Computed values

Compound; Space group; Functional; Result; experiment
CoFeV₄O₁₂; P1, No. 1; r2SCAN+U shifted to the HSE06 gap; "computed offset of the absorption onset above the band gap 0.06 eV; direct absorption edge (α = 10 μm⁻¹) 3.33 eV; direct-transition absorption coefficient α(589 nm) 4.4 per μm; ideal solar conversion efficiency of a 0.5 micron thick PV cell without phonon-assisted absorption 20.8 %"; -
La₂MgIr₄Si₃; P-4m2, No. 115; r²SCAN; atomic volume 18.1 Å³/atom; -
Li3MnPu2S6; C2/m; r²SCAN; net magnetization 0.33 μB/atom; -
ordered Ba₂.₅Sr₀.₅Sb₂; C2/m, No. 12; r2SCAN+rVV10; total DOS at the Fermi energy calculated with SOC 0.05 per eV per atom; -
YCoIn; C2/m, No. 12; r²SCAN; bulk modulus 78 GPa; -
GaS₂; P-1, No. 2; r2SCAN+rVV10; "in-plane m_e* 0.34 m_0; electron effective mass m_n* (density of states) 0.58 m_0; effective conduction band density of states (300 K) 1.1e+19 cm⁻³; energy separation to the next conduction band 0.89 eV; hole effective mass 2.8 m_0; intralayer hole effective mass 2.4 m_0"; -
Rb₄YPu₃O₁₂; I4/mmm, No. 139; r2SCAN shifted to the HSE06 gap; "long-wavelength refractive index 2.17; ε_inf 4.72; n(589 nm) 2.35; long-wavelength birefringence 0.063; birefringence at a wavelength of 589 nm 0.048; direct absorption edge (α = 1 μm⁻¹) 2.47 eV"; -
V₆FeAl; Pm-3, No. 200; r²SCAN; "d ln M/d ln V 4.59; B 170 GPa"; -
Rh₂Si; Fm-3m, No. 225; r²SCAN; "interband ε_2 at 0.5 eV 33; interband ε_2 at 0.75 eV 20; interband ε_2 at 1 eV 16; interband ε_2 at 1.25 eV 14; interband ε_2 at 1.5 eV 11; interband ε_2 at 2 eV 10"; -
plutonium dodecaboride; Fm-3m, No. 225; r²SCAN; "modulus of rigidity 226 GPa; E 507 GPa; negative ratio of transverse to axial strain 0.12; calculated density 5.94 g/cm^3; B 224 GPa; universal anisotropic index 0.13"; density = 5.842 g/cm³ (fcc)
Ce₅Fe₂B₆; R-3m, No. 166; r²SCAN; net magnetization 0.07 μB/atom; -
Y₄Bi₃; I-43d, No. 220; r2SCAN+rVV10; E_form -0.96 eV/atom; -